{"formula": "Rh–Sb pair (neutral atoms, isolated)", "case": "lowest-lying electronic state obtained", "xc": "scalar-relativistic r2SCAN", "energy of the highest occupied orbital at an internuclear distance of 0.35 Å [eV]": -3.63, "energy of the highest occupied orbital at an internuclear distance of 0.4 Å [eV]": -4.83, "energy of the highest occupied orbital at an internuclear distance of 0.45 Å [eV]": -4.15, "energy of the highest occupied orbital at an internuclear distance of 0.5 Å [eV]": -4.52, "energy of the highest occupied orbital at an internuclear distance of 0.6 Å [eV]": -4.94, "energy of the highest occupied orbital at an internuclear distance of 0.7 Å [eV]": -3.10}
{"formula": "an isolated pair of neutral P atoms", "case": "lowest electronic state found", "xc": "scalar-relativistic r2SCAN", "energy of the highest occupied orbital at an internuclear distance of 0.4 Å [eV]": -5.98, "energy of the highest occupied orbital at an internuclear distance of 0.45 Å [eV]": -5.83, "energy of the highest occupied orbital at an internuclear distance of 0.5 Å [eV]": -5.10, "energy of the highest occupied orbital at an internuclear distance of 0.6 Å [eV]": -4.91, "energy of the highest occupied orbital at an internuclear distance of 0.7 Å [eV]": -4.35, "energy of the highest occupied orbital at an internuclear distance of 0.8 Å [eV]": -3.97}
{"formula": "Ar–Bi pair (neutral atoms, isolated)", "case": "lowest-lying electronic state obtained", "xc": "scalar-relativistic r2SCAN", "energy of the highest occupied orbital at an internuclear distance of 3.5 Å [eV]": -5.36, "energy of the highest occupied orbital at an internuclear distance of 3.75 Å [eV]": -5.45}
{"formula": "Sr–Ba pair (neutral atoms, isolated)", "case": "lowest-lying electronic state obtained", "xc": "scalar-relativistic r2SCAN", "energy of the highest occupied orbital at an internuclear distance of 1.4 Å [eV]": -2.96, "energy of the highest occupied orbital at an internuclear distance of 1.5 Å [eV]": -2.92, "energy of the highest occupied orbital at an internuclear distance of 1.6 Å [eV]": -2.45, "energy of the highest occupied orbital at an internuclear distance of 1.8 Å [eV]": -2.39, "energy of the highest occupied orbital at an internuclear distance of 2 Å [eV]": -2.45, "energy of the highest occupied orbital at an internuclear distance of 2.2 Å [eV]": -2.54}
{"formula": "As–I pair (neutral atoms, isolated)", "case": "lowest-lying electronic state obtained", "xc": "scalar-relativistic r2SCAN", "energy of the highest occupied orbital at an internuclear distance of 0.7 Å [eV]": -3.19, "energy of the highest occupied orbital at an internuclear distance of 0.8 Å [eV]": -3.21, "energy of the highest occupied orbital at an internuclear distance of 0.9 Å [eV]": -3.25, "energy of the highest occupied orbital at an internuclear distance of 1 Å [eV]": -3.37, "energy of the highest occupied orbital at an internuclear distance of 1.1 Å [eV]": -3.51, "energy of the highest occupied orbital at an internuclear distance of 1.2 Å [eV]": -3.64}
{"formula": "an isolated pair of neutral Pt and Bi atoms", "case": "lowest electronic state found", "xc": "scalar-relativistic r2SCAN", "energy of the highest occupied orbital at an internuclear distance of 0.45 Å [eV]": -3.45, "energy of the highest occupied orbital at an internuclear distance of 0.5 Å [eV]": -3.99, "energy of the highest occupied orbital at an internuclear distance of 0.6 Å [eV]": -2.15, "energy of the highest occupied orbital at an internuclear distance of 0.7 Å [eV]": -2.91, "energy of the highest occupied orbital at an internuclear distance of 0.8 Å [eV]": -3.57, "energy of the highest occupied orbital at an internuclear distance of 0.9 Å [eV]": -4.60}
{"formula": "Li–Ga pair (neutral atoms, isolated)", "case": "lowest-lying electronic state obtained", "xc": "scalar-relativistic r2SCAN", "energy of the highest occupied orbital at an internuclear distance of 0.07 Å [eV]": -6.51, "energy of the highest occupied orbital at an internuclear distance of 0.1 Å [eV]": -6.38, "energy of the highest occupied orbital at an internuclear distance of 0.125 Å [eV]": -6.40, "energy of the highest occupied orbital at an internuclear distance of 0.15 Å [eV]": -6.49, "energy of the highest occupied orbital at an internuclear distance of 0.2 Å [eV]": -6.66, "energy of the highest occupied orbital at an internuclear distance of 0.25 Å [eV]": -6.70}
{"formula": "Br–Sn pair (neutral atoms, isolated)", "case": "lowest-lying electronic state obtained", "xc": "scalar-relativistic r2SCAN", "energy of the highest occupied orbital at an internuclear distance of 1.3 Å [eV]": -2.78, "energy of the highest occupied orbital at an internuclear distance of 1.4 Å [eV]": -2.86, "energy of the highest occupied orbital at an internuclear distance of 1.5 Å [eV]": -2.94, "energy of the highest occupied orbital at an internuclear distance of 1.6 Å [eV]": -3.03, "energy of the highest occupied orbital at an internuclear distance of 1.8 Å [eV]": -3.27, "energy of the highest occupied orbital at an internuclear distance of 2 Å [eV]": -3.55}
{"formula": "Li–Hf pair (neutral atoms, isolated)", "case": "lowest-lying electronic state obtained", "xc": "scalar-relativistic r2SCAN", "energy of the highest occupied orbital at an internuclear distance of 1.5 Å [eV]": -3.61, "energy of the highest occupied orbital at an internuclear distance of 1.6 Å [eV]": -3.49, "energy of the highest occupied orbital at an internuclear distance of 1.8 Å [eV]": -3.16, "energy of the highest occupied orbital at an internuclear distance of 2 Å [eV]": -3.00, "energy of the highest occupied orbital at an internuclear distance of 2.2 Å [eV]": -2.87, "energy of the highest occupied orbital at an internuclear distance of 2.4 Å [eV]": -2.76}
{"formula": "Fe–Xe pair (neutral atoms, isolated)", "case": "lowest-lying electronic state obtained", "xc": "scalar-relativistic r2SCAN", "energy of the highest occupied orbital at an internuclear distance of 2.2 Å [eV]": -3.76, "energy of the highest occupied orbital at an internuclear distance of 2.4 Å [eV]": -3.62, "energy of the highest occupied orbital at an internuclear distance of 2.6 Å [eV]": -3.62, "energy of the highest occupied orbital at an internuclear distance of 2.8 Å [eV]": -3.75, "energy of the highest occupied orbital at an internuclear distance of 3 Å [eV]": -3.90, "energy of the highest occupied orbital at an internuclear distance of 3.25 Å [eV]": -4.07}
{"formula": "O–Ar pair (neutral atoms, isolated)", "case": "lowest-lying electronic state obtained", "xc": "scalar-relativistic r2SCAN", "energy of the highest occupied orbital at an internuclear distance of 0.1 Å [eV]": -3.08, "energy of the highest occupied orbital at an internuclear distance of 0.125 Å [eV]": -2.17, "energy of the highest occupied orbital at an internuclear distance of 0.15 Å [eV]": -1.75, "energy of the highest occupied orbital at an internuclear distance of 0.2 Å [eV]": -1.75, "energy of the highest occupied orbital at an internuclear distance of 0.25 Å [eV]": -2.08, "energy of the highest occupied orbital at an internuclear distance of 0.3 Å [eV]": -2.35}
{"formula": "an isolated pair of neutral Co and Cs atoms", "case": "lowest electronic state found", "xc": "scalar-relativistic r2SCAN", "energy of the highest occupied orbital at an internuclear distance of 0.3 Å [eV]": -2.88, "energy of the highest occupied orbital at an internuclear distance of 0.35 Å [eV]": -5.15, "energy of the highest occupied orbital at an internuclear distance of 0.4 Å [eV]": -6.65, "energy of the highest occupied orbital at an internuclear distance of 0.45 Å [eV]": -2.62, "energy of the highest occupied orbital at an internuclear distance of 0.5 Å [eV]": -2.68, "energy of the highest occupied orbital at an internuclear distance of 0.6 Å [eV]": -2.27}
{"formula": "Si–I pair (neutral atoms, isolated)", "case": "lowest-lying electronic state obtained", "xc": "scalar-relativistic r2SCAN", "energy of the highest occupied orbital at an internuclear distance of 0.25 Å [eV]": -2.09, "energy of the highest occupied orbital at an internuclear distance of 0.3 Å [eV]": -2.17, "energy of the highest occupied orbital at an internuclear distance of 0.35 Å [eV]": -2.16, "energy of the highest occupied orbital at an internuclear distance of 0.4 Å [eV]": -1.81, "energy of the highest occupied orbital at an internuclear distance of 0.45 Å [eV]": -2.20, "energy of the highest occupied orbital at an internuclear distance of 0.5 Å [eV]": -1.91}
{"formula": "Cl–Se pair (neutral atoms, isolated)", "case": "lowest-lying electronic state obtained", "xc": "scalar-relativistic r2SCAN", "energy of the highest occupied orbital at an internuclear distance of 0.5 Å [eV]": -3.22, "energy of the highest occupied orbital at an internuclear distance of 0.6 Å [eV]": -3.93, "energy of the highest occupied orbital at an internuclear distance of 0.7 Å [eV]": -3.36, "energy of the highest occupied orbital at an internuclear distance of 0.8 Å [eV]": -2.57, "energy of the highest occupied orbital at an internuclear distance of 0.9 Å [eV]": -2.99, "energy of the highest occupied orbital at an internuclear distance of 1 Å [eV]": -3.09}
{"formula": "an isolated pair of neutral Al and Ni atoms", "case": "lowest electronic state found", "xc": "scalar-relativistic r2SCAN", "energy of the highest occupied orbital at an internuclear distance of 0.2 Å [eV]": -3.55, "energy of the highest occupied orbital at an internuclear distance of 0.25 Å [eV]": -2.65, "energy of the highest occupied orbital at an internuclear distance of 0.3 Å [eV]": -2.39, "energy of the highest occupied orbital at an internuclear distance of 0.35 Å [eV]": -2.28, "energy of the highest occupied orbital at an internuclear distance of 0.4 Å [eV]": -2.53, "energy of the highest occupied orbital at an internuclear distance of 0.45 Å [eV]": -4.23}
{"formula": "H–Zn pair (neutral atoms, isolated)", "case": "lowest-lying electronic state obtained", "xc": "scalar-relativistic r2SCAN", "energy of the highest occupied orbital at an internuclear distance of 1.2 Å [eV]": -4.44, "energy of the highest occupied orbital at an internuclear distance of 1.3 Å [eV]": -4.57, "energy of the highest occupied orbital at an internuclear distance of 1.4 Å [eV]": -4.69}